Calculated properties

HSE06-D3(BJ)//r²SCAN+rVV10 gives the reaction O-H* + Mo(NtBu)2(NMe2)2 → O-Mo(NtBu)2(NMe2)* + HNMe2 (Mo(NtBu)2(NMe2)2 = bis(tert-butylimido)bis(dimethylamido)molybdenum) at a full inhibitor layer of acetic acid (bound by AcOH + OH* → C2H3O2* + H2O; 3.4 per nm²), less one molecule per cell, on a-SiO2 (4.1 OH/nm²) (1.45 nm² cell) (remark: not checked against measurements; an unconfirmed saddle; one patch of a glass that a learned potential made; the slab has a lower form) a ΔETS (vs. separated reactants) of -0.85 eV and a ΔE‡ (from the adsorbed state) of 0.17 eV.